Calculated properties

Ni3Pt (No. 139) | r²SCAN + spin-orbit coupling | orbital moments (spins along c, Pt): 0.114 μB
Mn3CoB4 (No. 6) | r²SCAN + spin-orbit coupling | orbital moments (spins along b, Co): 0.027 μB | orbital moments (spins along [1 0 −4], Co): 0.022 μB
Ti2CrCo (P4/mmm) | r²SCAN + spin-orbit coupling | orbital moments (spins along c, Ti): -0.012 μB | orbital moments (spins along c, Cr): -0.005 μB | orbital moments (spins along a, Cr): -0.006 μB
Ti3Fe2Sn3 (No. 189) | r²SCAN + spin-orbit coupling | orbital moments (spins along c, Fe): 0.044 μB | orbital moments (spins along a, Fe): 0.046 μB
Ti6MnAs2 (No. 189) | r²SCAN + spin-orbit coupling | orbital moments (spins along c, Mn): 0.006 μB | orbital moments (spins along a, Mn): 0.002 μB
NiPdCu2 (No. 59) | r²SCAN + spin-orbit coupling | orbital moments (spins along [0 1 −0.41], Ni): 0.054 μB | orbital moments (spins along [0 1 −0.41], Pd): 0.002 μB
CrMnRu2 (Amm2) | r²SCAN + spin-orbit coupling | orbital moments (spins along [0 1 −0.06], Cr): 0.008 μB | orbital moments (spins along a, Cr): 0.001 μB | orbital moments (spins along a, Mn): 0.020 μB
PbMnVCl6 (P-31c) | r²SCAN + spin-orbit coupling | orbital moments (spins along c, Mn): 0.005 μB | orbital moments (spins along [1 −1 0], Mn): 0.005 μB
K2TcCl6 (Fm-3m) | r²SCAN + spin-orbit coupling | orbital moments (spins along c, Tc): -0.019 μB | orbital moments (spins along a, Tc): -0.019 μB
MnAlO3 (P-1) | r²SCAN + spin-orbit coupling | orbital moments (spins along [0.30 0.40 1], Mn): -0.003 μB
K2Co3S4 (Fmmm) | r²SCAN + spin-orbit coupling | orbital moments (spins along c, S): 0.001 μB | orbital moments (spins along a, S): 0.002 μB
VIrGa (No. 63) | r²SCAN + spin-orbit coupling | orbital moments (spins along b, Ir): 0.017 μB | orbital moments (spins along c, Ir): 0.022 μB
RhPt2Au (No. 166) | r²SCAN + spin-orbit coupling | orbital moments (spins along c, Rh): 0.091 μB | orbital moments (spins along c, Pt): 0.076 μB | orbital moments (spins along a, Rh): 0.030 μB | orbital moments (spins along a, Pt): 0.100 μB | orbital moments (spins along a, Au): 0.001 μB
RhPd5 (P4/mmm) | r²SCAN + spin-orbit coupling | orbital moments (spins along c, Rh): 0.105 μB | orbital moments (spins along [110], Rh): 0.103 μB
RbMnIO6 (P312) | r²SCAN + spin-orbit coupling | orbital moments (spins along [0.03 0 1], Mn): -0.015 μB | orbital moments (spins along [1 0 −0.02], Mn): -0.014 μB
BaCrPdAs2 (I-4m2) | r²SCAN + spin-orbit coupling | orbital moments (spins along c, Cr): -0.033 μB | orbital moments (spins along c, As): 0.000 μB | orbital moments (spins along a, Cr): -0.009 μB | orbital moments (spins along a, As): 0.004 μB
Mn3Pd12Pt (No. 123) | r²SCAN + spin-orbit coupling | orbital moments (spins along c, Pt): 0.096 μB | orbital moments (spins along a, Pt): 0.134 μB
Zr4Co3Rh (No. 166) | r²SCAN + spin-orbit coupling | orbital moments (spins along c, Rh): 0.021 μB | orbital moments (spins along a, Rh): 0.020 μB
Pb2MnF11 (No. 72) | r²SCAN + spin-orbit coupling | orbital moments (spins along b, Mn): -0.005 μB
Rb3GdV2O8 (No. 164) | r²SCAN + spin-orbit coupling | orbital moments (spins along c, Gd): 0.016 μB | orbital moments (spins along a, Gd): 0.016 μB
Hf3VZn8 (No. 160) | r²SCAN + spin-orbit coupling | orbital moments (spins along c, V): -0.074 μB
MnZn15 (No. 187) | r²SCAN + spin-orbit coupling | orbital moments (spins along c, Mn): 0.013 μB | orbital moments (spins along a, Mn): 0.011 μB
Co5Ir2 (No. 12) | r²SCAN + spin-orbit coupling | orbital moments (spins along [1 0 0.14], Ir): 0.122 μB | orbital moments (spins along b, Ir): 0.125 μB
Zr2Fe2Rh2GaAl (P-4m2) | r²SCAN + spin-orbit coupling | orbital moments (spins along a, Fe): 0.049 μB | orbital moments (spins along a, Rh): 0.005 μB
MoCr4 (I4/m) | r²SCAN + spin-orbit coupling | orbital moments (spins along c, Mo): -0.007 μB | orbital moments (spins along c, Cr): -0.012 μB | orbital moments (spins along a, Mo): -0.005 μB | orbital moments (spins along a, Cr): -0.012 μB
Mn3RhPt4 (No. 65) | r²SCAN + spin-orbit coupling | orbital moments (spins along a, Rh): 0.034 μB | orbital moments (spins along c, Rh): -0.003 μB
HfTi2Fe3 (No. 123) | r²SCAN + spin-orbit coupling | orbital moments (spins along c, Ti): -0.008 μB | orbital moments (spins along [110], Ti): -0.008 μB
Ti2FeNiRh2Al2 (No. 115) | r²SCAN + spin-orbit coupling | orbital moments (spins along c, Fe): 0.015 μB | orbital moments (spins along a, Fe): 0.018 μB
Sr2PtN2 (I4/mmm) | r²SCAN + spin-orbit coupling | orbital moments (spins along c, Pt): 0.068 μB | orbital moments (spins along c, N): -0.033 μB | orbital moments (spins along [1 −1 0], Pt): 0.150 μB | orbital moments (spins along [1 −1 0], N): 0.021 μB
Fr2LiMoI6 (Fm-3m) | r²SCAN + spin-orbit coupling | orbital moments (spins along c, Mo): 0.040 μB | orbital moments (spins along a, Mo): 0.040 μB
Cs2MnSnTe4 (No. 70) | r²SCAN + spin-orbit coupling | orbital moments (spins along [−0.02 0.07 1], Mn): 0.032 μB | orbital moments (spins along [−0.02 0.07 1], Te): -0.003 μB | orbital moments (spins along [−0.08 1 −0.02], Mn): 0.032 μB | orbital moments (spins along [−0.08 1 −0.02], Te): -0.003 μB
Nb7Ni6 (R-3m) | r²SCAN + spin-orbit coupling | orbital moments (spins along c, Ni): 0.016 μB | orbital moments (spins along a, Ni): 0.011 μB